- CoNi3Cu2 (space group P-3m1), (0001) surface, 12.2 Å film: HSE06 hybrid DFT (remark: doubtful) E_vac − EF 5.25 eV
- SnNi2Te2 (space group P6_3/mmc, #194), sheet, 2 layers: TM E_vac − EF 4.88 eV
- Al4CoRh2Ir (space group R-3m, #166), (10-10) surface plane, 6.0 Å film: r²SCAN+rVV10 E_vac − EF 4.56 eV
- AuYSi (space group P-6m2, #187), (11-20) surface plane, 6.4 Å film: DFT (PBEsol) E_vac − EF 4.22 eV
- TiPtSi2 (space group Pmn21), (100) surface, 8.0 Å film: r²SCAN+SOC E_vac − EF 4.42 eV
- Ag2BrCl3 (space group Pm, #6), sheet, 2 layers: DFT-LDA (remark: doubtful) E_vac − EF 6.95 eV
- Sn2Ag4Ba3 (space group C2/m, #12), (010) surface plane, 7.2 Å film: HISS E_vac − EF 3.21 eV
- YLa5As6 (space group C2/m, #12), (010) surface plane, 19.3 Å film: vdW-DF3-opt1 E_vac − EF 3.48 eV
- Ir (space group P63/mmc), (0001) surface, 15.5 Å film: r2SCAN meta-GGA E_vac − EF 5.61 eV [experiment: Ir (Fm-3m): work function = 5.6 eV (typical value)]
- TaAsTe (space group Immm, #71), (001) surface plane, 12.9 Å film: HSE06 hybrid DFT E_vac − EF 4.88 eV
- Ni2CoMo (space group Cmcm, #63), (001) surface plane, 6.2 Å film: HSE06 hybrid DFT E_vac − EF 5.03 eV
- NpCl3 (space group P6_3/m, #176), (0001) surface plane, 6.3 Å film: DFT (PBEsol) (remark: doubtful) E_vac − EF 4.17 eV